Simulation summary

IrRuNi₄Al₆ (I4mm, no. 107); PET-OMat-S (machine-learned potential); C44: 121.1 GPa; Poisson's ratio νH in the Hill approximation: 0.309; polycrystalline longitudinal elastic wave velocity vl: 6.053 km/s; transverse acoustic velocity vT in polycrystalline form: 3.182 km/s; θD from the mean sound velocity: 454.8 K
Ta₄Mo (R3̄m, no. 166); HSE06 (remark: without LO-TO splitting); highest optical phonon frequency at Γ: 221 cm⁻¹
Al₅N₃P₂ (I4/mmm, no. 139); HSE06; calculated E_gap: 0.00 eV
Pt₅Ni₄Au (P4/mmm, no. 123); PBEsol; electronic DOS in a window of about ±0.2 eV centered on the Fermi energy: 1.388 states/eV per atom; spin polarisation in the vicinity of the Fermi level: -37.53 %; highest spin moment of any atom: 0.667 μB; magnetocrystalline anisotropy energy (positive for an easy axis): 0.361 meV/atom; volumetric magnetocrystalline anisotropy Kmc (positive for easy axis, negative for easy plane): 4.301 MJ/m³; atomic orbital magnetic moment (most magnetic element): 0.017 μB